DFT results

An S atom (bonded to O of the surface; accepting 2 H bonds from O) of adsorbed atomic S on amorphous Al2O3 with 7.2 OH groups/nm² (adsorption density 0.90 nm⁻²) was studied in r2SCAN+rVV10 (remark: one small patch, and a learned potential made the glass; the surface is metastable, as it has a lower form; at best metastable, as a reacted form is lower), where its S–O bond length to the surface equals 1.81 Å, its minimum H···A hydrogen-bond distance with this atom as acceptor A and O as donor equals 2.10 Å and its vertical distance above the highest heavy atom of the adsorbate-free surface equals 0.0 Å. An S atom (in OS; bonded to O, and to Si of the surface) of reacted SOCl2 (split into OS (on Si) and 2 × Cl (on Si)) on bare Si(100) in the p(2×2) buckled-dimer reconstruction (adsorption density 0.85 nm⁻²) was studied in r2SCAN+rVV10 (remark: other products may be lower), where its bond distance R(S–O) equals 1.71 Å, its S–Si bond length to the surface equals 2.20 Å and its vertical distance above the highest heavy atom of the adsorbate-free surface equals 1.5 Å. Within r2SCAN+rVV10, an S atom (in O2S; bonded to 2 O) of reacted SO2Cl2 (split into O2S (on Cu) and 2 × Cl (on Cu)) on bare Cu(111) (coverage 1.14 per nm²) (remark: other products may be lower) is found to have a bond distance R(S–O) of 1.50 Å and a vertical distance above the highest heavy atom of the adsorbate-free surface of 2.9 Å. An S atom (in ClOS; bonded to O and Cl, and to O of the surface; accepting an H bond from O) of reacted SOCl2 (split into ClO2S (with O from the slab, on Hf) and Cl (on Hf)) on amorphous HfO2 with 6.7 OH groups/nm² (adsorption density 0.84 nm⁻²) was studied in r2SCAN+rVV10 (remark: one small patch, and a learned potential made the glass; other products may be lower), where its bond distance R(S–O) equals 1.52 Å, its bond distance R(S–Cl) equals 2.30 Å, its S–O bond length to the surface equals 1.47 Å, its H···A hydrogen-bond length (accepted from O) equals 2.64 Å and its vertical distance above the highest heavy atom of the adsorbate-free surface equals 0.2 Å.